{"compound": "GeSi3C4", "space_group": "R3m", "method": "SCAN", "remark": "doubtful: it includes the strain energy of another functional's geometry", "E_f [eV atom⁻¹]": 0.64}
{"compound": "monoclinic PdNi3SiGe3", "space_group": "Pm", "method": "vdW-DF-cx", "remark": "doubtful: it includes the strain energy of another functional's geometry", "E_f [eV atom⁻¹]": -0.35}
{"compound": "triclinic ordered Hg0.5Zn0.5PtF6", "space_group": "P-1", "method": "DFT-PBE", "E_f [eV atom⁻¹]": -1.56}
{"compound": "trigonal Ga5AlP6", "space_group": "P31m", "method": "DFT-PBE", "remark": "doubtful: it includes the strain energy of another functional's geometry", "E_f [eV atom⁻¹]": -0.43}
{"compound": "tetragonal HfSnO4", "space_group": "P-421m", "method": "DFT-PBE", "E_f [eV atom⁻¹]": -2.57}
{"compound": "MoRe6Co", "space_group": "P-6m2", "method": "MACE-MPA-0 (machine-learned potential)", "E_f [eV atom⁻¹]": 0.05}
{"compound": "orthorhombic BaSrHfNbO6", "space_group": "Pmmm", "method": "SevenNet-0 (machine-learned potential)", "E_f [eV atom⁻¹]": -3.07}
{"compound": "tetragonal La4MnFe3Si4", "space_group": "P-4m2", "method": "DFT-PBEsol", "E_f [eV atom⁻¹]": -0.60}
{"compound": "monoclinic Ga4Al2P3Sb3", "space_group": "Pm", "method": "PET-OMat-S (machine-learned potential)", "E_f [eV atom⁻¹]": -0.24}
{"compound": "Al3Cu", "space_group": "I4/mmm", "method": "PET-OMat-S (machine-learned potential)", "E_f [eV atom⁻¹]": -0.03}
{"compound": "orthorhombic IrCuAl2", "space_group": "Cmmm", "method": "SevenNet-l3i5 (machine-learned potential)", "E_f [eV atom⁻¹]": -0.49}
{"compound": "monoclinic AgZn2InSe4", "space_group": "Cm", "method": "MACE-MPA-0 (machine-learned potential)", "E_f [eV atom⁻¹]": -0.55}